Computed values

formula & symmetry & system & method & E_vac − E_CBM [eV] \\
\hline
HfTiO4 (hafnium titanate) & P21 & (001) face, 5.0 Å thick layer & GGA-PBEsol & 2.02 \\